DFT results

Formula; Space group; Case; Method; Remark; Isotropic component of the ¹⁷⁷Hf hyperfine tensor [MHz]; Dipolar ¹⁷⁷Hf hyperfine coupling constant T (A∥ = a_iso + 2T) [MHz]
monoclinic hafnium oxide; P2_1/c, monoclinic; complex of hafnium-site niobium and oxygen-site carbon, charge -2, spin 1/2, on the O site with 4 Hf at a mean 2.20 Å, about C1 symmetry, nucleus: Hf with 7 O at 2.05 to 2.27 Å, 3.43 Å from the atom with the most spin; PBEsol on HSE06 geometries; "hardly checked against measurements for such a metal; the isotropic part lacks core polarization"; 13.9; -0.15